Within TM, AgNiIn3 (P3m1) is found to have a density of states within about 0.2 eV of the Fermi level of 0.229 states/eV per atom. Ti5TaSb2 (P-4m2) was studied in rev-vdW-DF2, where its density of states within about 0.2 eV of the Fermi level equals 1.590 states/eV per atom. GaH3 (Immm) (cell parameters taken from AlH3) was studied in r²SCAN+D3(BJ), where its density of states within about 0.2 eV of the Fermi level equals 0.095 states/eV per atom. SrAg2Al2 (I4/mmm) was studied in WC, where its density of states within about 0.2 eV of the Fermi level equals 0.492 states/eV per atom. TiTaNi2Al4 (Pmm2) (uniaxially strained by -2% along [001]) was studied in r2SCAN meta-GGA, where its density of states within about 0.2 eV of the Fermi level equals 0.715 states/eV per atom, its energy relative to the unstrained cell equals 3.662 meV/atom and its uniaxial stress, positive in tension equals -3.820 GPa. Within MS2, YAu2Ga3 (P6/mmm) (cell parameters taken from YRh2Ga3) is found to have a density of states within about 0.2 eV of the Fermi level of 0.265 states/eV per atom. Within HSE06 hybrid DFT, Ru2CuAl3 (P3m1) (cell parameters taken from Ag2CuAl3) is found to have a density of states within about 0.2 eV of the Fermi level of 0.573 states/eV per atom. TiNbMo3Al (Amm2) was studied in DFT-LDA, where its density of states within about 0.2 eV of the Fermi level equals 0.983 states/eV per atom. Pd2In3 (P-3m1) (+2.4% uniaxial strain along [0001]) was studied in r²SCAN+SOC, where its density of states within about 0.2 eV of the Fermi level equals 0.272 states/eV per atom and its uniaxial stress, positive in tension equals 3.133 GPa. Within DFT (PBEsol), Nb6NiAu (Pm-3) is found to have a density of states within about 0.2 eV of the Fermi level of 1.300 states/eV per atom, a shear modulus (Hill average) of 83.22 GPa, a Young's modulus (Hill average) of 219.1 GPa, an elastic constant C11 of 374.5 GPa, an elastic constant C12 of 111.3 GPa and an elastic constant C44 of 60.72 GPa. TiCuRhGa (I-4m2) (on the lattice of TiIrRhGa) was studied in HSE06 hybrid DFT, where its density of states within about 0.2 eV of the Fermi level equals 0.579 states/eV per atom and its mean Fermi velocity equals 2.988 10⁵ m/s. Within DFT-LDA, WC-type MoP is found to have a density of states within about 0.2 eV of the Fermi level of 0.408 states/eV per atom and a mean Fermi velocity of 6.015 10⁵ m/s. CrIrTe (Cmcm) was studied in r²SCAN+rVV10, where its density of states within about 0.2 eV of the Fermi level equals 0.357 states/eV per atom. Within DFT (PBEsol), Cd2SeTe (P4/nmm) is found to have a density of states within about 0.2 eV of the Fermi level of 0.332 states/eV per atom. TiMoSi3C5 (P3m1) was studied in MS2, where its density of states within about 0.2 eV of the Fermi level equals 0.287 states/eV per atom. TaGe2 (P4/nmm) was studied in WC, where its density of states within about 0.2 eV of the Fermi level equals 0.373 states/eV per atom. TiTaNb6 (Amm2) (cell parameters taken from TiTaW6) was studied in SG4, where its density of states within about 0.2 eV of the Fermi level equals 1.415 states/eV per atom. SrAu3Ag2 (P6/mmm) was studied in MS2, where its density of states within about 0.2 eV of the Fermi level equals 0.396 states/eV per atom. Within vdW-DF2, Hf2TiTe6 (P-3m1) ((0001)-plane biaxial strain: +2%, cell clamped out of plane) is found to have a density of states within about 0.2 eV of the Fermi level of 0.357 states/eV per atom. Within AM05, Mg2Rh4GaSi (P4/mmm) is found to have a density of states within about 0.2 eV of the Fermi level of 0.184 states/eV per atom. Within r²SCAN+rVV10+SOC, Au3In (Pmm2) (cell parameters taken from Au3Ag) is found to have a density of states within about 0.2 eV of the Fermi level of 0.304 states/eV per atom and a mean Fermi velocity of 9.878 10⁵ m/s. Within HSE12s, La5Ag (P4/mmm) is found to have a density of states within about 0.2 eV of the Fermi level of 1.450 states/eV per atom. Ti2NbAl5 (Pmmm) was studied in DFT-LDA, where its density of states within about 0.2 eV of the Fermi level equals 0.424 states/eV per atom. TaPdS2 (P-6m2) (on the lattice of VPdS2) was studied in OFR2, where its density of states within about 0.2 eV of the Fermi level equals 0.400 states/eV per atom and its mean Fermi velocity equals 4.266 10⁵ m/s. Within r2SCAN meta-GGA, V4Cr (R-3m) is found to have a density of states within about 0.2 eV of the Fermi level of 1.312 states/eV per atom. SbGa3NAs3 (Pm) was studied in HSE06 hybrid DFT, where its density of states within about 0.2 eV of the Fermi level equals 0.052 states/eV per atom, its shear modulus (Hill average) equals 30.92 GPa, its Young's modulus (Hill average) equals 78.35 GPa, its Poisson's ratio (Hill average) equals 0.267, its longitudinal speed of sound in a polycrystal equals 4.157 km/s and its transverse speed of sound in a polycrystal equals 2.344 km/s. Ba2Pt3 (R-3m) was studied in r²SCAN+SOC, where its density of states within about 0.2 eV of the Fermi level equals 0.355 states/eV per atom. Within AM05, TiAgGa (P4/nmm) is found to have a density of states within about 0.2 eV of the Fermi level of 0.686 states/eV per atom. Within DFT-LDA, Au4AgSn3 (Pmm2) is found to have a density of states within about 0.2 eV of the Fermi level of 0.389 states/eV per atom. Within DFT-LDA, Nb2TiMo (Fm-3m) is found to have a density of states within about 0.2 eV of the Fermi level of 1.512 states/eV per atom and a mean Fermi velocity of 4.352 10⁵ m/s. Within r²SCAN+SOC, Ti3Ir (Cmcm) is found to have a density of states within about 0.2 eV of the Fermi level of 0.789 states/eV per atom. IrPtGeSi (Pmn21) was studied in HISS+SOC, where its density of states within about 0.2 eV of the Fermi level equals 0.100 states/eV per atom.